First-principles data

* breakdown of SiFCH3 already adsorbed on Si/Ti-terminated Ti5Si3(0001) into CH3* and SiF*: r²SCAN+rVV10//rev-vdW-DF2 (remark: the same calculation in rev-vdW-DF2 missed its lab check; run without spin, with rev-vdW-DF2's change with spin added; the program warned about an electronic state) activation barrier from the adsorbed reactant 1.60 eV
* diamond-cubic germanium, substitutional gold (Au_{Ge}), at the measured lattice, charge 0, spin 1/2, about Cs symmetry, nucleus: Ge with 4 Ge at 2.45 Å, 4.0 Å from the atom with the most spin, mean of 2 alike: PBEsol on HSE06 geometries (remark: sensitive to the k-mesh) net spin on the atom (in its Voronoi cell) 0.031 electrons